{"formula": "La2FeAlO6", "sg": "I4/m", "case": "+3% biaxial strain in the (001) plane, other dimensions held", "xc": "r²SCAN+rVV10", "remark": "not the ground state", "magnetic moment [μB per atom]": 0.5}
{"formula": "LaCoCd5", "sg": "P4/mmm", "xc": "r2SCAN", "remark": "doubtful: the run may have ended in a false, metastable or unconverged electronic or spin state", "magnetic moment [μB per atom]": 0.2}
{"formula": "FeRhNi", "sg": "I4mm", "xc": "LDA", "magnetic moment [μB per atom]": 1.0}
{"formula": "1T-VS2", "case": "+1.12% shear strain between [11-20] and [0001]", "xc": "LDA (VWN)", "magnetic moment [μB per atom]": 0.0}
{"formula": "Ba2MnTeO6", "sg": "Fm-3m", "xc": "TASK", "remark": "not the ground state", "magnetic moment [μB per atom]": 0.5}
{"formula": "Ba2TiMnSe6", "sg": "P-3m1", "case": "+2.25% biaxial strain in the (0001) plane", "xc": "LDA", "remark": "not the ground state", "magnetic moment [μB per atom]": 0.3}
{"formula": "L12 FePt3", "sg": "Pm-3m", "case": "+3% uniaxial strain along [110]", "xc": "TPSS", "remark": "not the ground state", "magnetic moment [μB per atom]": 1.1, "observed": "unstrained FePt3 (disordered fcc, Fm-3m): saturation moment per atom 1 μB (disordered by cold working, low temperature)"}
{"formula": "EuMn2P2", "sg": "P-3m1", "case": "on the lattice of EuMn2As2", "xc": "r2SCAN", "magnetic moment [μB per atom]": 3.3}
{"formula": "Rh2Co3Ni", "sg": "C2/m", "case": "+1% uniaxial strain along [001]", "xc": "HSE06", "magnetic moment [μB per atom]": 1.5}
{"formula": "Eu2PdCuP2", "sg": "P-6m2", "case": "on the lattice of Ca2PdCuP2", "xc": "PBEsol+SOC", "magnetic moment [μB per atom]": 2.2}
{"formula": "LiFeF6", "sg": "P312", "case": "on the lattice of LiRuF6", "xc": "PBEsol+U", "magnetic moment [μB per atom]": 0.4}
{"formula": "antiperovskite Mn4N", "sg": "Pm-3m", "case": "+1% uniaxial strain along [001]", "xc": "PBEsol", "remark": "doubtful", "magnetic moment [μB per atom]": 0.3, "observed": "unstrained Mn4N (Pm-3m): saturation moment per atom 0.234 μB (4.2 K, ferromagnetic component, neutron diffraction)"}